Computed values

[r²SCAN] Hf2CS [R-3m, rhombohedral]: ρ(300 K) = 35.1 μΩ-cm
[r²SCAN] BeRuTi2 [P4/mmm] (remark: doubtful: it includes the strain energy of another functional's geometry): mixing energy relative to BeTi and RuTi in the Pm-3m structure = 45.10 meV atom⁻¹
[HSE] Nb2Zn [P4/nmm, tetragonal]: density of states within about 0.2 eV of the Fermi energy = 0.727 states/eV per atom
[WC] SrMnRhAs2 [F222, orthorhombic]: density of states within about 0.4 eV of the Fermi energy = 0.584 states/eV per atom, largest local magnetic moment (spin contribution) = 2.176 μB